First-principles data

ordered AlP$_{0.8}$As$_{0.2}$ (space group I$\bar{4}$m2) by r²SCAN -> hole effective mass (harmonic mean over directions) 0.380 m0, G$_{VRH}$ 50.74 GPa, Young's modulus (Voigt–Reuss–Hill average) 127.7 GPa, C$_{11}$ 165.8 GPa, C$_{12}$ 33.66 GPa
Cs2KRbAu2P2 (space group Pm) by optB88-vdW -> hole effective mass (harmonic mean over directions) 1.300 m0, CsRbAuP–CsKAuP mixing energy (P21/m endmembers as reference) 1.353 meV atom⁻¹
KTlPbI4 (space group Cm) by GGA-PBEsol (remark: doubtful) -> hole effective mass (harmonic mean over directions) 0.613 m0
CsAuZnTeSe (space group C2/m) by r²SCAN -> hole effective mass (harmonic mean over directions) 0.720 m0, maximum zone-centre phonon frequency ω$_{max}$ of the modelled cell 221.6 cm-1, CsAuZnSe$_{2}$–CsAuZnTe$_{2}$ mixing energy (Cmme endmembers as reference) 6.743 meV atom⁻¹